Calculated properties

Formula, Space group, Method, Result, experiment
HfFe₄Sn intermetallic, "F4̄3m, No. 216", r2SCAN, E_f -0.12 eV per atom, -
EuKPS₄, "Pnma, No. 62", r²SCAN+rVV10, site-projected magnetic moment of Eu 6.83 μ_B, -
uranium antimonide, "R3̄m, No. 166", r²SCAN+rVV10, unscreened Drude plasma frequency ħω_p 2.23 eV; smallest eigenvalue of the unscreened plasma frequency tensor 2.00 eV; lowest plasmon energy 10.98 eV; solar-weighted absorptance of an optically thick sample 60 %; visible light transmittance of a 10 nm film 39 %; spectral width of the hyperbolic regime 0.00 eV, -
Mg₅Au₆ intermetallic, "Immm, No. 71", r2SCAN, elastic modulus c44 25.5 GPa; elastic modulus c55 18.0 GPa; elastic modulus c66 35.9 GPa, -
Na₂BiNpSe₄ (sodium bismuth neptunium selenide), "P2/m, No. 10", r²SCAN+rVV10, E_f -1.29 eV per atom, -
SrPt₂Zn₂ intermetallic, "I4/mmm, No. 139", r2SCAN, V/N 19.2 Å³ per atom, -
Mg₂Pd₃Pt intermetallic, "Cmmm, No. 65", r2SCAN, C_abs/V of a small sphere in water (400–700 nm) 19 μm²/μm³; C_abs/V of a small sphere in water (700–1350 nm) 5.0 μm²/μm³, -
Y₄PtAl₃ intermetallic, "Pmm2, No. 25", r2SCAN, saturation magnetisation μ_0M_s 0.024 T; spin polarization ratio at the Fermi level 3 %, -
BaNi₂Al₃ intermetallic, "Cmcm, No. 63", r2SCAN, minimum nickel–aluminum bond distance d_min 2.44 Å; minimum barium–aluminum bond distance d_min 3.32 Å, -
arsenic triselenide, "P3̄m1, No. 164", r²SCAN+rVV10, calculated logarithmic volume derivative of the minimum direct bandgap 3.79 eV; bulk modulus 36.0 GPa, As2Se3 (amorphous): bulk modulus = 14 GPa
KSrI2Br, Cmcm, r²SCAN + SOC, spin splitting ΔEVB 0.00 meV; k-linear spin-splitting coefficient of the valence band 0.00 eV Å; magnitude of the conduction-band spin splitting 0.00 meV; spin-splitting coefficient α for conduction electrons 0.00 eV Å, -
ordered Ba₀.₅Sr₀.₅IrSi, "P4mm, No. 99", r²SCAN+rVV10, electric field gradient Vzz at Ba -10.4 ×10²¹ V/m²; barium electric field gradient (EFG) asymmetry parameter 0.00; magnitude of the Ba quadrupole coupling constant 59.2 MHz; maximum barium nuclear quadrupole resonance (NQR) frequency 29.6 MHz; electric field gradient Vzz at Sr -4.14 ×10²¹ V/m²; strontium electric field gradient (EFG) asymmetry parameter 0.00, -
KBa₂CrCl₈ (potassium barium chromium chloride), "P1̄, No. 2", r²SCAN+U+rVV10 shifted to the HSE06 gap, static index of refraction (electronic only) 1.79; clamped-ion dielectric permittivity ε(∞) 3.21; 589 nm refractive index 1.83; birefringence in the long-wavelength limit 0.045; birefringence at 589 nm 0.050; Abbe coefficient 28, -
copper hydrogen phosphate, "R3̄, No. 148", r²SCAN+U, energy above the convex hull 0.0 meV per atom; density ρ 3.21 g/cm³, -
Ta₅W₂ intermetallic, "R3̄m, No. 166", r2SCAN, ε2 at 0.5 eV excluding the intraband (Drude) term 84; ε2 at 0.75 eV excluding the intraband (Drude) term 64; ε2 at 1 eV excluding the intraband (Drude) term 30; ε2 at 1.25 eV excluding the intraband (Drude) term 16; ε2 at 1.5 eV excluding the intraband (Drude) term 13; ε2 at 2 eV excluding the intraband (Drude) term 16, -
V₂RuB₂ (vanadium ruthenium boride), "P4/mbm, No. 127", r2SCAN, density of states at the Fermi energy 0.70 per eV per atom, -
C₆H₆AgLiN₄, "P2₁/c, No. 14", r²SCAN+rVV10, bandgap pressure coefficient αP -242 meV/GPa; calculated hydrostatic deformation potential of the gap (dE_g/dlnV) 2.52 eV; calculated logarithmic volume derivative of the minimum direct bandgap 2.52 eV; bulk modulus 10.4 GPa, -
Sr₂MnTiO₆ (strontium manganese titanium oxide), "P4/mmm, No. 123", r²SCAN+U, electron band mass 0.53 mₑ, -
La₄GeS₃, "I4/mmm, No. 139", r²SCAN+rVV10, number of electrons in occupied 5d states per La atom 2.0; number of electrons in occupied 4f states per La atom 0.2; centroid of the occupied La 4f PDOS (EF = 0) -2.34 eV; number of electrons in occupied 4s states per Ge atom 1.3; centroid of the occupied Ge 4s PDOS (EF = 0) -7.86 eV; number of electrons in occupied 4p states per Ge atom 2.9, -
Ti2SbS, R3m, r2SCAN, E_f -1.00 eV per atom, -
C₁₂H₁₁NO₃, "Pc, No. 7", r²SCAN+rVV10, energy above the convex hull 183 meV per atom; cohesive energy 5.13 eV per atom; density ρ 1.44 g/cm³, -
NaRb₂AsF₆, "Fm3̄m, No. 225", r²SCAN shifted to the HSE06 gap, direct absorption edge (α = 10 μm⁻¹) 6.12 eV; direct absorption coefficient at 589 nm 0.00 per μm; ideal PCE at 0.5 μm absorber thickness (direct transitions only) 0.0 %, -
PbSnI₄ (lead tin iodide), "C2/m, No. 12", HSE06, calculated band gap 2.55 eV, -
Zr₄Rh₂N (zirconium rhodium nitride), "Fd3̄m, No. 227", r2SCAN, N_4d(EF) of Zr in states/(eV·Zr atom) 0.98; N_4d(EF) of Rh in states/(eV·Rh atom) 0.59; N_2p(EF) of N in states/(eV·N atom) 0.070, -
ScTiSb (scandium titanium antimonide), "I4/mmm, No. 139", r2SCAN, density of states at the Fermi energy including spin-orbit interaction 0.67 per eV per atom, -
ordered W₀.₇₅Mo₀.₂₅, "P2/m, No. 10", r2SCAN, number of electrons in occupied 5d states per W atom 4.9; centroid of the occupied W 5d PDOS (EF = 0) -3.21 eV; number of electrons in occupied 4d states per Mo atom 5.2; centroid of the occupied Mo 4d PDOS (EF = 0) -3.14 eV, -
HgBiSb, C2/m, r²SCAN+rVV10, V/N 30.3 Å³ per atom, -
LaMg2In, P4/mmm, r2SCAN, ε2 at 3 eV excluding the intraband (Drude) term 6.7; ε2 at 5 eV excluding the intraband (Drude) term 7.4, -
CeNaP₂O₇, "Pnma, No. 62", r²SCAN+U, number of electrons in occupied 5d states per Ce atom 1.1; centroid of the occupied Ce 5d PDOS (E_VBM = 0) -5.75 eV; number of electrons in occupied 4f states per Ce atom 1.2; centroid of the occupied Ce 4f PDOS (E_VBM = 0) -0.26 eV; number of electrons in occupied 3p states per P atom 1.1; centroid of the occupied P 3p PDOS (E_VBM = 0) -7.43 eV, -
Sr₂LaCu₄O₈ (strontium lanthanum copper oxide), "Cmmm, No. 65", r2SCAN, average Bader volume of Sr 16.9 Å3; average Bader volume of La 16.9 Å3; average Bader volume of Cu 11.2 Å3; average Bader volume of O 12.8 Å3, -
Na₄Sr₃As₄ (sodium strontium arsenide), "Immm, No. 71", r²SCAN+rVV10, E_f -0.91 eV per atom, -
Ca₃Er₂PuN₆ (calcium erbium plutonium nitride), "C2/m, No. 12", r2SCAN, total magnetic moment μ_tot excluding 4f electrons 2 μB per formula unit; magnetization μ₀M without 4f moments 0.14 T, -